gaseous B2Br4, name: diboron tetrabromide by G0W0@ωB97X-D3(BJ)//ωB97X-D3(BJ) -> binding energy of occupied level 7 (counted from the highest, with levels of like energy grouped) 15.8 eV, binding energy of occupied level 8 (counted from the highest, with levels of like energy grouped) 17.9 eV
bare Cu(110), band of the antisymmetric C-H stretch of CH3 bonded to Si (6 modes per cell) at the reacting site after the step SiMe3(NMe2) → SiMe3* + NMe2*, 1.1 nm² cell by r2SCAN+rVV10 (remark: such values missed their lab check in r2SCAN+rVV10; the product may have lower forms) -> harmonic wavenumber (intensity-weighted mean) 3065 cm-1, anharmonic wavenumber (Morse estimate) 2935 cm-1, harmonic wavenumber with D in place of H 2265 cm-1